Calculations on ordered Na2MgSe0.5S1.5 (Fmm2, orthorhombic) with PBEsol yield a mean S–neighbor distance (6 nearest neighbors) of 2.678 Å.